Calculated properties

We ran LDA on HfSnS3Se in P3m1 (remark: doubtful: it includes the strain energy of another functional's geometry) and found that its E_form is -1.00 eV atom⁻¹.
We ran LDA on CoPt2Ni in Cmmm (remark: not the ground state) and found that its E_form is -0.05 eV atom⁻¹.
We ran PBE+D3(BJ) on Al₂B₂N₃P in P6̄m2 and found that its E_form is -0.33 eV atom⁻¹.
When Sn3SSeTe in P3m1 is calculated with SevenNet-l3i5 (machine-learned potential), the E_form is -0.37 eV atom⁻¹.